Nd2LuO4Br [No. 125]
functional: PBE
atomic volume: 18.8 Å³/atom

NaBe(SO4)(OH) [No. 14]
functional: DD-r2SCANH
computed bandgap energy: 10.80 eV

MnU2O6 [No. 139]
functional: r2SCAN+U
E_form: -3.21 eV/atom

BeF2 [I-43m]
functional: r2SCAN
static dielectric constant: 2.5

TiVF6 [No. 149]
functional: r2SCAN+U fit to orders, mean field
Curie temperature T_C in the mean-field approximation (energy-mapping method): 112 K

Cs2AuICl6 [No. 12]
functional: r2SCAN
mass density: 3.73 g/cc
E_hull (compound itself excluded from the hull): -6 meV per atom
cohesive energy (E_coh): 2.62 eV/atom

Mn5O6 [No. 12]
functional: r2SCAN
mass density: 5.00 g/cc
E_hull (compound itself excluded from the hull): 49 meV per atom
cohesive energy (E_coh): 4.99 eV/atom

NaLiSiO3 [No. 9]
functional: r2SCAN
ε_elec from r2SCAN: 2.45

MgV2H6 [No. 139]
functional: r2SCAN
maximum local magnetic moment: 1.38 μB
μ_0M: 0.00 T
spin polarization ratio at the Fermi energy (absolute value): 0.0 %
energy change from FM to the most stable non-FM ordering: -193 meV per magnetic atom

LiSc3C4 [Immm]
functional: r2SCAN
shear elastic modulus: 103.4 GPa
tensile modulus: 248 GPa

Y4MgS7 [Cm]
functional: r2SCAN
mass density: 3.78 g/cc
E_hull (compound itself excluded from the hull): 24 meV per atom
cohesive energy (E_coh): 5.50 eV/atom

Zr2TiNb6Cu [No. 166]
functional: r2SCAN
mass density: 7.72 g/cc
cohesive energy (E_coh): 5.78 eV/atom
density of states at the Fermi energy: 1.142 per eV per atom